Simulation summary

With CAM-B3LYP, we obtain for monoclinic TeAsI in P21/m, #11 a calculated Eg of 3.5 eV.
With HSE06, we obtain for tetragonal CuAgB2S4 in I-4, #82 a calculated Eg of 2.9 eV.
Calculations on Sc2TiO5 in Cmcm (+1.6% biaxial strain in the (001) plane) with HSE06 yield a calculated Eg of 4.8 eV.
With r2SCAN+SOC, we obtain for NaAu3ZrTe4 in P-42m (-3.6% biaxial strain in the (100) plane) a calculated Eg of 1.0 eV.
Calculations on HfFeAl5 in P4/mmm with PBEsol+DMFT yield a calculated Eg of 0.0 eV.
With SCAN, we obtain for rhombohedral CaBi2ZrO6 in R3, #146 a calculated Eg of 3.5 eV.
With HSE06, we obtain for langasite-type Sr3Fe3Si2SbO14 (uud state) a calculated Eg of 4.0 eV.
With HSE06, we obtain for Ti2Cr in I4/mmm (+3% biaxial strain in the (001) plane) a calculated Eg of 0.0 eV.
Calculations on cubic LiNbFeSn in F-43m, #216 with r2SCAN yield a calculated Eg of 0.8 eV.
Calculations on orthorhombic CuC6F5 in Cmcm, #63 with HSE06+D3 yield a calculated Eg of 3.7 eV.
Calculations on tetragonal Y6Ru4ZnCd in P4/mmm, #123 (3 GPa) with BEEF-vdW yield a calculated Eg of 0.0 eV.
With PBEsol, we obtain for La4Li4SiGe3 in C2 a calculated Eg of 0.0 eV.
Calculations on CO2 in R-3c with DD-RSH-CAM yield a calculated Eg of 12.4 eV.
Calculations on monoclinic C10H24P2O4 in C2/m, #12 ([001] axis strained uniaxially by +2%) with HSE06+D3(BJ) yield a calculated Eg of 4.9 eV.
With HSE06, we obtain for monoclinic K5BiO5 in C2/m, #12 a calculated Eg of 2.2 eV.
Calculations on tetragonal TiRhCu2 in I4/mmm, #139 with LDA (VWN) yield a calculated Eg of 0.0 eV.